{"formula": "gaseous CuCl(NH3)", "case": "name: amminechlorocopper", "xc": "G0W0@ωB97X-D3(BJ)//ωB97X-D3(BJ)", "remark": "not checked against measurements", "binding energy of occupied level 7 (counted from the highest, with levels of like energy grouped) [eV]": 19.1, "binding energy of occupied level 8 (counted from the highest, with levels of like energy grouped) [eV]": 22.3, "binding energy of occupied level 9 (counted from the highest, with levels of like energy grouped) [eV]": 30.3}
{"formula": "amorphous InGaZnO4", "case": "Zn atom (bonded to 4 O; 3.06 Å from the defect) at an O vacancy holding one H (charge -1; as H on metal; the missing O was bonded to 3 In; nearest metals In at 1.7 Å, In at 1.8 Å, In at 2.2 Å, Zn at 3.1 Å and In at 3.2 Å)", "xc": "r2SCAN", "remark": "such values missed their lab check; a learned potential made the glass; it may ionize in a larger cell; metals trap two of the electrons, and in HSE06 such forms are almost never as stable as charge +1", "quadrupole coupling C_Q of ⁶⁷Zn [MHz]": 27.7, "field-gradient asymmetry η": 0.55}
{"formula": "α-cristobalite SiO2(101) with 4.9 single silanols per nm²", "case": "band of the Si-O stretch of O bonded to Hf and Si (mixed with the Hf-O stretch of O bonded to Hf and Si; one mode per cell) at the reacting site before the step O-HfCl3* + tBuOH → O-HfCl2(OtBu)* + HCl (earlier: HfCl4 binds at O-H and loses Cl as HCl), 1.6 nm² cell", "xc": "rev-vdW-DF2", "mean length of the stretching bonds [Å]": 1.631}
{"formula": "Mo diffusing along the (11-23)[1-100] STGB of hcp Ru", "xc": "r2SCAN", "remark": "this method missed its lab check", "migration barrier of the pair of substitutional Mo and a vacancy on Ru sites (along [1-100]) [eV]": 1.31, "migration barrier of the pair of substitutional Mo and a vacancy on Ru sites (along [11-2-2]) [eV]": 1.31, "migration barrier of the Mo interstitial or interstitialcy (along [1-100]) [eV]": 1.01}
{"formula": "tantalum metal", "sg": "P42/mnm, #136", "case": "Zn hopping between interstitial positions", "xc": "r2SCAN", "remark": "not checked against measurements", "solution energy at the highest saddle (against bulk Zn) [eV]": 3.70}
{"formula": "monoclinic gallia", "case": "pair made of a Fe-for-Ga substitution and a Cl-for-O substitution (Fe_{Ga}–Cl_{O}), in its lowest form at each charge", "xc": "DD-r²SCAN", "remark": "the supercell may bias an open shell's anisotropy; not checked against measurements", "slope of the formation energy with tensile biaxial strain in the (001) plane (charge +1, Fermi level at the valence band top) [meV/%]": -134, "slope of the formation energy with tensile strain under uniaxial stress along [100] (charge +1, Fermi level at the valence band top) [meV/%]": -18}
{"formula": "wurtzite-phase AlN(0001) layer between two nickel (001) contacts held at the same potential", "case": "8 cation planes thick, fcc Ni strained to fit the film, abrupt single-domain model", "xc": "r²SCAN+rVV10", "remark": "not checked against measurements", "lower principal strain of the electrode to fit the film (positive if tensile) [%]": -5.8, "higher principal strain of the electrode to fit the film (positive if tensile) [%]": -2.1}
{"formula": "P_Si defect near the polar-face SiO2/4H-SiC interface", "case": "0.8 Å into the 4H-SiC from interface 1, the Si face, (0001), of 4H-SiC against SiO2", "xc": "TASK", "remark": "one site in one model; the same calculation in HSE06 missed its lab check", "transition level above valence band of 4H-SiC (+1/-1) [eV]": 2.58}
{"formula": "amorphous In-Zn oxide (In:Zn = 1:1)", "case": "In atom (bonded to 5 O; 2.60 Å from the defect) at interstitial H (charge +1; as a hydroxyl; nearest metals In at 2.6 Å, Zn at 2.6 Å, In at 2.6 Å, In at 2.7 Å and In at 3.2 Å)", "xc": "LAK on r²SCAN geometries", "remark": "such values missed their lab check, which had only other elements; a learned potential made the glass", "quadrupole coupling C_Q of ¹¹⁵In [MHz]": -347}
{"formula": "AlH(CH3) adsorbed on Al-terminated RuAl(100) precovered with 11.2 CO per nm²", "case": "1.07 nm² cell", "xc": "RPBE//rev-vdW-DF2", "remark": "the same calculation in rev-vdW-DF2 missed its lab check on clean surfaces; the layer rearranges into a higher form than its reference, and a lower one may exist; an adsorbed state may be short-lived", "formation energy (against Al(s) and CH4(g)) [eV]": 1.85}
{"formula": "ZnO in the sodium chloride structure with Na occupying 4.17% of the cation positions and 2.08% of the O positions left vacant to balance the charge", "case": "stress-free, one quasi-random Zn46Na2O47 cell", "xc": "PBEsol", "remark": "the same calculation in HSE06 missed its lab check", "theoretical band gap (counting any defect levels) [eV]": 0.70}
{"formula": "Ir(111)-(2×2) with 0.25 ML of O in fcc sites", "case": "W atom (bonded to O and 4 Cl, and to O of the surface) of intact adsorbed WOCl4, coverage 0.98 per nm²", "xc": "r²SCAN ΔSCF on r²SCAN+rVV10 geometries", "remark": "not checked against measurements; partly dissociated, with a bond stretched by over 18%; at best metastable, as a reacted form is lower; a bond of the surface opens; less sure for a transition metal in a compound", "core-level W 4f7/2 binding-energy shift (relative to W bonded to O and 4 Cl in gaseous WOCl4, after adding the adsorbate-free surface's work function) [eV]": -3.60, "initial-state part of the W 4f7/2 shift (relative to W bonded to O and 4 Cl in gaseous WOCl4, after adding the adsorbate-free surface's work function) [eV]": -1.13, "final-state (screening) part of the W 4f7/2 shift (relative to W bonded to O and 4 Cl in gaseous WOCl4, after adding the adsorbate-free surface's work function) [eV]": -2.47}
{"formula": "amorphous In-Zn-O with In:Zn = 5:1", "case": "In atom (bonded to 5 O; 3.97 Å from the defect) (the higher in coupling of 2 such) at an O vacancy holding one H (charge +1; as H on metal; the missing O was bonded to 3 In and 1 Zn; nearest metals In at 1.8 Å, In at 2.0 Å, Zn at 2.2 Å, In at 2.4 Å and In at 3.4 Å)", "xc": "r2SCAN", "remark": "such values missed their lab check, which had only other elements; a learned potential made the glass; includes a lasting rearrangement of the glass", "quadrupole coupling C_Q of ¹¹⁵In [MHz]": 212, "field-gradient asymmetry η": 0.08}
{"formula": "a single Ag adatom at a B step (with a triangular microfacet) of Mg(0001)", "xc": "PBEsol", "remark": "the same calculation in r2SCAN+rVV10 missed its lab check on barriers; the adatom is metastable, as it's lower once it enters or rearranges the surface", "hopping barrier on the upper terrace [eV]": 0.025, "hopping barrier along the step's foot [eV]": 0.264, "barrier for descending the step by a hop, from its upper edge [eV]": 0.301, "Ehrlich-Schwoebel barrier by a hop (descent saddle less terrace saddle) [eV]": 0.187, "barrier for descending the step by exchange, from its upper edge [eV]": 0.005, "Ehrlich-Schwoebel barrier by exchange (descent saddle less terrace saddle) [eV]": -0.110}
{"formula": "reaction CH3C* → CH3* + C* on Al/Cu-terminated η2-CuAl(001) (axes b < c < a)", "xc": "r²SCAN+rVV10//rev-vdW-DF2", "remark": "not checked against measurements", "reaction energy (each species adsorbed separately) [eV]": 0.41}
{"formula": "unsupported w-AlN(0001) film (P6_3mc, 7 cation layers)", "case": "2×2 cell, with 3 × (OH⁻ added on the positive face and H⁺ added on the negative face), doped with 1 Ga for Al per 33 Å² cell, dopants in the outermost cation layer at the polarization's negative face", "xc": "LDA on r²SCAN+rVV10 geometries", "remark": "the same calculation in r2SCAN+rVV10 missed its lab check", "segregation energy from the film's middle (negative if favorable) [eV per Ga]": -0.082}
{"formula": "EtSH adsorbed on bare tetragonal W2N(001), of the β-Mo2N type", "case": "coverage 0.68 per nm², reacted: split into C2H5S (on W) and H (on W), 1 S-H bond opened", "xc": "r²SCAN+rVV10", "remark": "this method missed its lab check; the surface is metastable, as it has a lower form; other products may be lower", "reactive adsorption energy from the gas (negative if exothermic) [eV]": -3.20}
{"formula": "amorphous In-Ga-Zn-O (In:Ga:Zn = 2:3:1)", "case": "O atom (bonded to 2 In and 1 Ga; 3.38 Å from the defect) at an O vacancy (charge +2; the missing O was bonded to 1 In, 1 Ga and 1 Zn; nearest metals Zn at 2.3 Å, In at 2.4 Å, Ga at 2.6 Å, In at 3.0 Å and In at 3.2 Å)", "xc": "r2SCAN", "remark": "not checked against measurements; a learned potential made the glass; includes a lasting rearrangement of the glass; without the cell's charged background, about 0.2 eV higher per unit of positive charge; with the core hole its sign may differ", "initial-state O 1s binding-energy shift (relative to its element's mean in the defect-free film) [eV]": 0.02, "initial-state O 1s binding-energy shift (relative to the same atom without the defect) [eV]": -0.02}
{"formula": "α-Al2O3", "sg": "R-3c", "case": "Zr on Al's site next to interstitial H, in its lowest form at each charge", "xc": "r2SCAN", "remark": "the supercell may bias an open shell's anisotropy; not checked against measurements", "lowest principal value of the elastic dipole (positive if it expands the crystal) (charge -1, Fermi level at the valence band top) [eV]": 12.1, "middle principal value of the elastic dipole (positive if it expands the crystal) (charge -1, Fermi level at the valence band top) [eV]": 32.2, "highest principal value of the elastic dipole (positive if it expands the crystal) (charge -1, Fermi level at the valence band top) [eV]": 33.5}
{"formula": "ferroelectric LN", "sg": "R3c, #161", "case": "Bi-for-Nb substitution (Bi_{Nb}), with the pure elements as reservoirs", "xc": "HSE06", "remark": "a hybrid suits this metal reservoir poorly; not checked against measurements", "formation energy with Fermi level in mid gap [eV]": 7.73, "most stable charge with Fermi level in mid gap [e]": 0.00, "formation energy with Fermi level at valence band top (charge +4) [eV]": 3.05, "formation energy with Fermi level at valence band top (charge 0) [eV]": 7.73, "formation energy with Fermi level at valence band top (charge -2) [eV]": 13.47}
{"formula": "the reaction AlHCl2* → AlCl2* + H* on Al-terminated D023-ZrAl3(110)", "xc": "optB88-vdW//rev-vdW-DF2", "remark": "the same calculation in rev-vdW-DF2 missed its lab check", "activation barrier from the adsorbed reactant [eV]": 0.31, "energy of the transition state relative to the gas-phase reactant [eV]": -1.80}
{"formula": "reaction Ni(acac)2* → Ni(CH3C(O)CHC(CH2)O)(acac)* + H* on Ni/Si-terminated NiSi(111) precovered with 3.9 I per nm²", "case": "1.54 nm² cell, acac: acetylacetonate", "xc": "rev-vdW-DF2", "C-H distance in the transition state (breaking bond) [Å]": 1.79, "magnitude of the transition state's imaginary frequency (rigid slab) [cm-1]": 380, "net Bader charge on the adsorbate in the transition state [e]": -2.59, "zero-point correction to the forward barrier [eV]": -0.18}
{"formula": "amorphous In-Zn oxide (In:Zn = 1:5)", "case": "Zn atom (neighbours O at 1.97, 1.98 and 2.01 Å; H at 1.64 Å; nearest metal Zn at 2.93 Å; 1.64 Å from the defect) at an O vacancy holding one H (charge -1; as H on metal; the missing O was bonded to 2 In and 2 Zn; nearest metals Zn at 1.8 Å, Zn at 2.0 Å, In at 2.3 Å, In at 2.7 Å and Zn at 3.4 Å)", "xc": "r²SCAN ΔSCF", "remark": "not checked against measurements; a learned potential made the glass; it may ionize in a larger cell; metals trap two of the electrons, and in HSE06 such forms are almost never as stable as charge +1; without the cell's charged background, about 0.2 eV higher per unit of positive charge", "core-level Zn 2p binding-energy shift (relative to its element's mean in the defect-free film) [eV]": 0.07}
{"formula": "nickel at the Σ7 (321)[-111] symmetric tilt grain boundary in body-centered cubic molybdenum", "case": "most stable interstitial site, one solute atom per 0.93 nm²", "xc": "r2SCAN", "remark": "this method missed its lab check", "segregation energy from a substitutional site in bulk Mo (negative if bound) [eV]": -0.74}
{"formula": "gaseous BH3(OH2)", "case": "name: aquatrihydridoboron", "xc": "G0W0@ωB97X-D3(BJ)//ωB97X-D3(BJ)", "remark": "not checked against measurements", "binding energy of occupied level 6 (counted from the highest, with levels of like energy grouped) [eV]": 21.2, "binding energy of occupied level 7 (counted from the highest, with levels of like energy grouped) [eV]": 34.9}
{"formula": "W(110) precovered with 0.5 ML O in threefold hollow sites (2×1), with 3.5 F/nm² then adsorbed", "case": "1.13 nm² cell", "xc": "r²SCAN+rVV10", "remark": "this method missed its lab check on level shifts", "work function [eV]": 5.51, "change in work function from the unmodified surface [eV]": 0.39}
{"formula": "the reaction Si3H8* → SiH3SiH2SiH2* + H* on Si-terminated tetragonal MoSi2(112) precovered with 5.6 I per nm²", "case": "1.24 nm² cell", "xc": "harmonic transition-state theory on r²SCAN+rVV10//rev-vdW-DF2", "remark": "the same calculation in rev-vdW-DF2 missed its lab check on clean surfaces' barriers; the barrier may be far too high, as the path may not begin at the reactant's lowest pose; the surface itself rearranges; the layer rearranges into a higher form than its reference, and a lower one may exist; the search may have missed a lower arrangement of the layer", "log10 of the reaction probability per collision from the gas (300 °C, if the layer doesn't block it)": -10.6}
{"formula": "O vacancy with added F near the interface of orthorhombic Hf0.5Zr0.5O2(100) on amorphous Al2O3", "case": "0.7 Å into the amorphous Al2O3 from interface 1", "xc": "HSE06", "remark": "one site in one model; not checked against measurements", "binding energy (positive if bound) relative to interstitial F 4.5 Å into the amorphous Al2O3 (Fermi level at the CBM of orthorhombic Hf0.5Zr0.5O2) [eV]": 0.70}
{"formula": "amorphous In-Ga-O with In:Ga = 1:2", "case": "11 O atoms (those within 4 Å of the defect) at an O vacancy holding one H (charge -1; as H on metal; the missing O was bonded to 3 Ga; nearest metals Ga at 1.9 Å, Ga at 2.2 Å, Ga at 2.5 Å, Ga at 2.5 Å and Ga at 2.9 Å)", "xc": "r2SCAN", "remark": "not checked against measurements; a learned potential made the glass; metals trap two of the electrons, and in HSE06 such forms are almost never as stable as charge +1; includes a lasting rearrangement of the glass; without the cell's charged background, about 0.2 eV higher per unit of positive charge", "mean initial-state O 1s binding-energy shift (relative to the same atoms without the defect) [eV]": -0.10}
{"formula": "monoclinic ZrO2", "sg": "P21/c", "case": "Ge on Zr's site next to Nb on Zr's site, charge 0, spin 1/2, about C1 symmetry, nucleus: O with 3 Zr at 2.09 to 2.17 Å, 2.54 Å from the atom with the most spin", "xc": "HSE06", "remark": "this charge is never the stable one", "principal ¹⁷O hyperfine value (smallest in size) [MHz]": -31.6, "principal ¹⁷O hyperfine value (middle in size) [MHz]": -31.7, "principal ¹⁷O hyperfine value (largest in size) [MHz]": -48.0, "core-polarization part of the isotropic ¹⁷O hyperfine coupling [MHz]": 3.83}
{"formula": "the gas-phase ligand exchange AlH2F + SiH4 → AlH3 + SiH3F", "xc": "transition-state theory with Eckart tunneling on ωB97M-V//ωB97X-D3(BJ)", "remark": "not checked against measurements", "log10 of the rate constant in cm³ molecule⁻¹ s⁻¹ (100 °C, high-pressure limit)": -20.6, "log10 of the rate constant in cm³ molecule⁻¹ s⁻¹ (200 °C, high-pressure limit)": -18.9, "log10 of the rate constant in cm³ molecule⁻¹ s⁻¹ (300 °C, high-pressure limit)": -17.8, "log10 of the rate constant in cm³ molecule⁻¹ s⁻¹ (400 °C, high-pressure limit)": -17.0}
{"formula": "rock-salt lead sulphide", "case": "Ar interstitial (Ar_{i})", "xc": "HSE06", "distance from the Ar atom to its nearest neighbour, Pb (charge 0) [Å]": 2.93}